Computed values

DFT-HSE06 predicts that H interstitial near the amorphous HfO₂/amorphous Al₂O₃ interface (1.9 Å inside a-Al₂O₃ from interface 1, coordinated by 1 O (q = +1) or 2 Al (q = -1), EF = EV of a-HfO₂, H₂ molecule reference) (remark: one site in one model; the H stays a proton, with its electrons on the stack's own atoms; not checked against measurements) has an E_form(q = 0) of 1.92 eV. optB86b-vdW gives a 5-layer stack of WSe2 in AbA CaC BcB AbA BaB stacking (sites lettered from the bottom, anions in capitals) (remark: not checked against measurements; sensitive to the choice of valence shells) an interlayer binding energy per unit area per interface of 24.98 meV Å⁻². r2SCAN on HSE06 geometries predicts that a V_Ge-Sb_Ge pair in Ge (germanium) (at the measured lattice, charge -2, spin 1/2, about Cs symmetry, nucleus: Ge with 4 Ge at 2.46 to 2.52 Å, 4.46 Å from the atom with the most spin, mean of 2 alike) (remark: probably depends on the cell's size) has a Voronoi spin population of the atom of 0.014 electrons. HSE06-D3(BJ)//r2SCAN+rVV10 gives the reaction N-SiI3* + NH3 → N-SiI2(NH2)* + HI (co-reactant's ligand exchange; following N-H* + SiI4 → N-SiI3* + HI; the grafted Si is bonded to one NH of the surface) on β-Si₃N₄(0001) (NH₂: 6.0/nm², NH: 6.0/nm²) (simulation cell of area 1.50 nm²) a calculated thin-slab band gap including surface states before the reaction of 3.13 eV, a vacuum-referenced highest occupied level of the unreacted slab of -5.52 eV, an E_LUMO of the slab vs. vacuum (before the step) of -2.39 eV, a calculated thin-slab band gap including surface states after the reaction and removal of any gaseous product of 4.07 eV, a post-reaction HOMO level of the slab relative to E_vac (any gaseous by-product removed) of -5.55 eV and a vacuum-aligned lowest empty level of the slab after reaction and purge of any gaseous product of -1.47 eV. DFT-r2SCAN gives a P_Si-Cl_C pair in 4H-silicon carbide (4H polytype, +2 charge state, at the C site with 4 Si neighbors at 1.89 Å and the Si site with 4 C neighbors at 1.89–1.90 Å) a mean QTAIM charge q(C) of 2 atoms 2.1 Å from the centre of the defect of -2.49 e, an atoms-in-molecules (AIM) charge of one carbon atom 2.2 Å from the defect's center of -2.48 e, a mean QTAIM charge q(Si) of 4 atoms 3.0 Å from the centre of the defect of 2.72 e, a mean QTAIM charge q(C) of 2 atoms 3.4 Å from the centre of the defect of -2.73 e, a mean QTAIM charge q(Si) of 4 atoms 3.5 Å from the centre of the defect of 2.73 e and a mean QTAIM charge q(C) of 3 atoms 4.1 Å from the centre of the defect of -2.72 e. transition-state theory on PBEsol with r2SCAN+rVV10's prefactor predicts that a Ni monomer at a close-packed step on Ir(100) (remark: the same calculation in r2SCAN+rVV10 missed its lab check on barriers; functionals disagree on its spin; the prefactor is assumed, and may be tenfold off) has a Γex per path for step descent at 25 °C of 1.1e-17 s⁻¹, a Γex per path for step descent at 100 °C of 9.7e-12 s⁻¹, a Γex per path for step descent at 250 °C of 5.6e-05 s⁻¹ and a Γex per path for step descent at 400 °C of 0.32 s⁻¹. HSE06//r2SCAN+rVV10 predicts that the removal of one surface atom as SrF2(g) on tetragonal SrTiO₃(001), SrO-ended, hydroxylated and restructured, bearing OH bridged between two Sr as well as lattice OH, with 6.6 HF nm⁻² adsorbed (cell area 1.21 nm²) (remark: not checked against measurements; a rebuilt layer, which a real surface needn't reach; an upper bound) has a removal energy at the easiest site found, with any ligands taken from the surface of 3.71 eV. DFT-PBEsol predicts that the band of the C-C stretch of CH bonded to two C and Hf (mixed with the bend of CH bonded to two C and Hf; C-C stretch of CH3 bonded to C; the highest in wavenumber of 3 such; 2 modes per cell) at the reacting site after the step Si-H* + Hf(MeCp)2Me(OMe) → Si-Hf(MeCp)2(OMe)* + CH4 on H-passivated Si(100)-2×1 surface made up of H–Si–Si–H dimers (simulation cell of 1.2 nm²) (remark: not checked against measurements; the product may have lower forms; rough, from few k-points) has a total in-plane IR intensity per cell (both components added) of 33 km/mol. r2SCAN+rVV10 predicts that the etch step *In + *OH + HF(g) + HF(g) → *In-F + HF(g) + H2O(g) (HF turning OH into H2O, with a second HF as the proton's relay) on hydroxylated bixbyite In₂O₃(111) with 3.4 OH per nm² in bridging sites (in-plane cell area of 1.78 nm²) (remark: the saddle covers only a later part of the step; the saddle may be that of another motion) has a In-F distance at the transition state (a bond that the reaction forms) of 2.21 Å, a F-H distance at the transition state (a bond that the reaction forms) of 1.07 Å, a O-H distance at the transition state (a bond that the reaction forms) of 0.97 Å, a F-H distance at the TS (shorter of the two bonds cleaved) of 1.21 Å, a transition-state F-H bond length, longer of the two bonds broken of 2.25 Å and an O-In distance at the TS (shorter of the two bonds cleaved) of 2.30 Å. RPBE gives O_1 on Ta(100) (remark: the same calculation in r2SCAN+rVV10 missed its lab check on barriers) an adatom migration barrier for hopping in the most favourable direction of 0.273 eV. binary-encounter-Bethe (BEB) theory on Hartree-Fock orbitals with an ωB97M-V threshold gives gaseous PdH(hfac) (name: (hexafluoroacetylacetonato)hydridopalladium) (remark: not checked against measurements) a peak total electron-impact ionisation cross-section of 19.9 Å² and an electron energy at the ionization cross section maximum of 108 eV. DFT-r2SCAN gives an Li atom inserted into amorphous Ta₄N (initial guess: largest voids, structure relaxed, mean across sites) (remark: a learned potential made the glass) a Bader charge of Li at the saddle point of the lowest-barrier hop of 0.80 e, a volume enclosed by the zero-flux surfaces around Li at the lowest-barrier hop's saddle point of 2.8 Å^3, a m_Li at the transition state (TS) of the lowest-barrier hop of 0 Bohr magnetons and a shortest interatomic distance to Li at the saddle point of the minimum-barrier jump of 1.97 Å. PBEsol on HSE06 geometries predicts that an Oᵢ-Zr_Hf pair in baddeleyite-type hafnium oxide (+1 charge state, S = 1/2, symmetry close to C1) (remark: this charge is never the stable one) has a spin population summed over all Hf atoms of 0.00 electrons, a spin population summed over all O atoms of 1.01 electrons and a spin population summed over all Zr atoms of -0.01 electrons. r2SCAN on HSE06 geometries predicts that an Y_Zr-N_O pair in monoclinic zirconia in P2₁/c, No. 14 (charge +1, spin 1/2, on the O site with 3 Zr at a mean 2.09 Å, about C1 symmetry, nucleus: Y with 6 O at 2.17 to 2.32 Å and 1 N at 3.02 Å, part of the defect, 3.02 Å from the atom with the most spin) has a Voronoi spin population of the atom of -0.001 electrons. DFT-r2SCAN predicts that a Ga atom (bonded to 4 O at 1.81 to 1.88 Å) in amorphous Ga-Zn oxide (Ga:Zn = 2:1) (defect-free, quenched sample 4) (remark: such values missed their lab check; a learned potential made the glass) has a NQCC C_Q for Ga-71 of -17.5 MHz and an EFG asymmetry parameter η of 0.32. ωB97M-V/SMD//B3LYP-D4 predicts that the first intermediate in the aqueous cleavage of the In-O bond of In(OH)2(H2O)-OIn(OH)2(H2O) (a cluster model of In2O3) by HF with H3O⁺ (3 further explicit waters, etchant at 1 mol/L, its parts already together, a path on which the metal first binds the new group; at this point: with the bond whole and a new group other than water on the metal) (remark: a structure keeps a stray imaginary mode) has a Wiberg bond index (WBI) for the In-O bond to the departing group of 0.38, a charge of the central In in Knizia's intrinsic atomic orbital scheme of 1.62 e, an IAO-derived partial atomic charge on the O being displaced of -0.90 e and an In-F WBO (newly formed bond) of 0.45.